1. amorphous SiO<sub>2</sub> surface bearing 4.1 OH groups per nm², reaction O-[C3H9Si]* + Mo(NMe2)4 → O-Mo(NMe2)3* + [C3H9Si]NMe2 (Mo(NMe2)4 = tetrakis(dimethylamido)molybdenum) at a full inhibitor layer of (dimethylamino)trimethylsilane (bound by SiMe3(NMe2) + H* → SiC3H9* + C2H7N; 2.8 per nm²), less one molecule per cell,, 1.45 nm² supercell, gas pressure 10 Pa: transition-state theory on HSE06-D3(BJ)//r2SCAN+rVV10 (remark: not checked against measurements; from a constrained structure, not a true saddle; one patch of a glass that a learned potential made; the slab has a lower form; with estimated vibrations) log10 of the rate constant from the adsorbed state in s⁻¹ at 250 °C -15.6
2. initially uncovered monoclinic-phase HfO<sub>2</sub> (-111) facet following adsorption of 1.5 HF per square nanometre, removal of one surface atom as H2O(g), 1.31 nm^2 surface supercell: HSE06//r2SCAN+rVV10 (remark: not checked against measurements; an upper bound) lowest-energy removal cost among the sites examined, any ligands taken off the surface 2.12 eV
3. diamond cubic silicon, V<sub>Si</sub>-Bi<sub>Si</sub> pair, N↑ − N↓ equivalent to 1 μB at q = 0 and 2 μB at q = -1: HISS (remark: the spin is unsure; may be a broken-symmetry spin state; such barriers missed their lab check, and real ones can be far lower) classical e⁻ capture barrier (CCD curve crossing, q<sub>initial</sub> = 0) 0.17 eV, Marcus activation energy for electron capture by the defect in charge state 0 0.08 eV, E<sub>b</sub> (Marcus), hole capture, q = -1 1.75 eV
4. Al at the Σ11 (113)[1-10] symmetric tilt grain boundary in bcc Mo, substituting for Mo, 3.04 solute atoms per nm²: PBEsol + Landauer transport (remark: the same calculation in r2SCAN missed its lab check on pure metals' clean boundaries; may not be converged) increase in resistance-area product over the clean boundary 0.22 fΩ m², specific resistance 1.04 fΩ m², mean reflection coefficient for electrons 56.6 %, Landauer conductance per unit area 0.5459 ×10¹⁵ S/m²
5. α-germanium, Sb<sub>Ge</sub>, defect charge +1, concentration 1e20 cm⁻³, carrier-phonon scattering not included: r2SCAN + T-matrix and Boltzmann transport (remark: this method missed its lab check on dopants that give free carriers) mean phonon scattering rate at 0.5 THz due solely to defect-induced IFC changes 0.0012 ns⁻¹, mean phonon scattering rate at 1 THz due solely to defect-induced IFC changes 0.024 ns⁻¹, mean phonon scattering rate at 1.5 THz due solely to defect-induced IFC changes 0.24 ns⁻¹, mean phonon scattering rate at 2 THz due solely to defect-induced IFC changes 3.4 ns⁻¹, mean phonon scattering rate at 3 THz due solely to defect-induced IFC changes 5.1 ns⁻¹, mean phonon scattering rate at 4 THz due solely to defect-induced IFC changes 1.1 ns⁻¹
6. reactant complex of the gas-phase protolysis WH2Cp2 + CH3OH → WH2(CH3O)Cp + CpH, spin multiplicity 1: ωB97X-D3(BJ) S − S(separated reactants) at 298 K and 1 bar -131.3 J/(mol K), Hirshfeld group charge Q of the atoms originating from the first reactant 0.08 e
7. second transition state of NH<sub>3</sub>-aided water attack on the SiO<sub>2</sub> model cluster Si(OSiH<sub>3</sub>)<sub>2</sub>F-OSiH<sub>3</sub> in aqueous solution (Si–O cleavage pathway), 3 further explicit waters, etchant at 1 mol/L, associative path; at this point: 2 H transfers: B3LYP-D4/C-PCM distance between the central Si and the leaving O 1.657 Å, imaginary-mode frequency ν<sub>i</sub> (magnitude) 570 cm^-1
8. B<sub>2</sub>H<sub>6</sub> adsorbed on Si<sub>0.5</sub>Ge<sub>0.5</sub>(100) with OH on the Si and H on the Ge of each dimer, on alternate sides of the row, intact molecule, surface coverage 0.82 nm^-2: r2SCAN+rVV10 (remark: not checked against measurements; one random arrangement of the alloy) adsorption energy E<sub>ads</sub> (negative = exothermic) -0.29 eV
9. gas-phase dissociative ionization e⁻ + Te(NMe2) → Te⁺ + NMe2 + 2 e⁻: B2GP-PLYP-D3(BJ)//ωB97X-D3(BJ) (remark: not checked against measurements) 0 K thermochemical limit for the reaction 10.80 eV
10. molybdenite (molybdenum disulfide) (space group P6<sub>3</sub>/mmc, hexagonal), vanadium substituting for Mo: DD-RSH-CAM (remark: less sure for a partly filled d or f shell; this method missed its lab check) trap level E<sub>t</sub> − E<sub>v</sub> (0/1-) 0.23 eV, trap depth E<sub>c</sub> − E<sub>t</sub> (0/1-) 1.24 eV
11. anatase TiO2 with 1 Ba for Ti and 2 interstitial H in 16 formula units, lowest arrangement found, stress-free, space group C2, the ideal anatase cell's axes a ≤ b, single domain at 0 K and fixed strain: r2SCAN+rVV10 with PBEsol's Born charges and ε∞ (remark: this method missed its lab check) minimum principal static relative permittivity 28.2, principal static dielectric constant ε<sub>2</sub> (ε<sub>1</sub> ≤ ε<sub>2</sub> ≤ ε<sub>3</sub>) 41.6, largest principal zero-frequency dielectric constant 42.9
12. indium gallium zinc oxide (space group R3m, rhombohedral), Pt<sub>Zn</sub>, modeled as ordered, 1 x 10^20 defects per cm^3 of charge +2 and 2 unpaired spins, ignoring phonon scattering by free carriers, mean over all directions: PBEsol (partly with r2SCAN force constants) + T-matrix and Boltzmann transport (remark: the same calculation in r2SCAN missed its lab check on dopants that give free carriers; the defect's scattering is probably a little low; leaves out scattering by the defect's spin or reorientation; the real, disordered material conducts heat much less well) LTC at 300 K with the defect modelled solely by changes in interatomic force constants 15.8 W m⁻¹ K⁻¹
13. the aqueous cleavage of the Si-N bond of Si(NHSiH3)2F-NHSiH3 (a cluster model of silicon nitride) by water (helped by NH3), 3 further explicit waters, etchant at 1 mol/L, associative path: r2SCAN-D4/SMD//B3LYP-D4 (remark: this method missed its lab check) relative Gibbs energy of the pre-reactive complex (25 °C, separated reactants as zero) 24.2 kJ/mol, free energy of TS1 (Si–O formation with H transfer) relative to the isolated reactants at 25 °C 44.7 kJ/mol, ΔG of the first intermediate (adduct) vs. separated reactants at 25 °C 10.5 kJ/mol, G(TS2) − G(separated reactants) for H transfer at 25 °C 22.6 kJ/mol, free energy of intermediate 2 (an adduct) with respect to the isolated reactants at 25 °C 9.2 kJ/mol, G(TS3, Si-N breaking) − ΣG(isolated reactants) at 25 °C 7.9 kJ/mol
14. SrTiO<sub>3</sub> (perovskite), (111) film clamped to the lattice of SrVO3, space group P-1, pseudocubic axes a ≤ b ≤ c, single domain at 0 K and fixed strain: PBEsol (remark: the same calculation in r2SCAN+rVV10 missed its lab check; omits the quantum motion that keeps real SrTiO3 non-polar) out-of-plane ε<sub>r</sub> between E = −1 and +1 MV/cm 248, out-of-plane ΔP at 1 MV/cm 21.90 μC cm⁻², energy-storage density W at 1 MV/cm normal to the film 7.33 J/cm³
15. (Mg, Hf)-codoped w-GaN with Mg on 16.7% and Hf on 16.7% of cation sites, (0001) epitaxial film, +2% biaxial strain, alloy modeled by one Ga<sub>32</sub>Mg<sub>8</sub>Hf<sub>8</sub>N<sub>48</sub> SQS: PBEsol (remark: not checked against measurements) squared thickness-mode coupling factor k_t² 17.5 %
16. O vacancy close to the Si(111)/SiO<sub>2</sub> interface, layer: amorphous SiO<sub>2</sub>, distance from interface 2: 1.0 Å, bonded atoms: 2 Si: TASK (remark: one site in one model; not converged with the cell's size; the same calculation in HSE06 missed its lab check) U_eff = E(q+1) + E(q−1) − 2E(q) at q = +1 -2.34 eV
17. clean (10-10) facet of wurtzite-structure ZnO, reaction ZnCl2(NMe3)* + 2 H* (on O) → Zn vacancy holding 2 H + ZnCl2(NMe3)(g) at a top Zn atom (originally bonded to 3 O), 1.34 nm^2 surface supercell: ωB97M-V//r2SCAN+rVV10 (remark: not checked against measurements; a state may be metastable) E<sub>des</sub>(etch product) 3.23 eV
18. wurtzite-type Al<sub>0.67</sub>Sc<sub>0.33</sub>N doped with beryllium on 8.33% of the cation sites and oxygen on 8.33% of the anion sites, relaxed lattice parameters and positions (zero stress), one Al<sub>28</sub>Sc<sub>16</sub>Be<sub>4</sub>N<sub>44</sub>O<sub>4</sub> SQS, no configurational averaging: HSE06 v<sub>L</sub> along c at constant D 8.59 km/s
19. gas-phase reaction MoF6 + Si(OH)(NH2)3 → Mo(OSi(NH2)3)F5 + HF, second reactant: a molecular model of a silanol on nitride; surface modeled: silicon nitride: r2SCAN-D4//ωB97X-D3(BJ) (remark: not checked against measurements) enthalpy of activation at 298 K (singlet pathway, from separated reactants) 24.8 kJ/mol
20. elementary step RhCl(CO)<sub>2</sub>* → RhCl(CO)* + CO* on Rh(111) in the presence of 7.9 preadsorbed CO per nm², cell cross-section 1.01 nm^2: RPBE//rev-vdW-DF2 transition-state energy relative to that on the clean surface, both referenced to the gas phase 2.12 eV
21. aqueous cleavage of the Zn-O bond of Zn(OH)(H2O)2-OSn(OH)3 (a cluster model of an oxide of In, Ga, Zn or Sn, such as IGZO or ITO) by H2O2 (keeping its O-O bond), 3 extra explicit H2O, [etchant] = 1 M, incoming ligand coordinates to the metal first: ωB97M-V/SMD//B3LYP-D4 (remark: this method missed its lab check; the metal has fewer neighbors than in many solids, so may react far more easily than its film; the metal may hold too few waters; ωB97M-V's barriers on metals are below measured ones; forms with a further bridge, which can be much lower, were left out) free energy of activation ΔG<sub>act</sub> (25 °C, max. rise from reactants or any prior minimum) 21.8 kJ/mol, log10 of the Eyring rate constant per bond (s⁻¹) at 25 °C and 1 M etchant 9.0
22. Ca interstitial in amorphous SiBCN with an H content of 8%, charge q = 0, average of all cells: r2SCAN+rVV10 on r2SCAN geometries (remark: not checked against measurements; the glass is a bond-switching model; the guest binds to a flaw of the glass in some cells; a lower path may be missing) barrier for 10 Å migration out of its deepest site 2.59 eV
23. one Re atom on free-standing graphene with a Stone-Wales defect: HSE06+rVV10 on r2SCAN+rVV10 geometries (remark: the same calculation in r2SCAN+rVV10 missed its lab check; a second code binds it more weakly) E<sub>bind</sub> at the most favourable binding site, free-atom reference, positive when bound 2.30 eV, ΔE<sub>TS</sub> for atom permeation, referenced to the gas-phase atom 0.96 eV
24. argutite (germanium dioxide), V<sub>O</sub>-F<sub>O</sub> pair, at the global minimum of its migration energy profile: PBEsol (remark: the pair may not be bound; a rival form or path lies close; not checked against measurements) defect relaxation volume in charge state +3 at E<sub>F</sub> = E<sub>VBM</sub> 6.6 Å^3, relaxation volume ΔV<sub>rel</sub> of the +3 charge state, Fermi energy at the conduction band edge 31.3 Å^3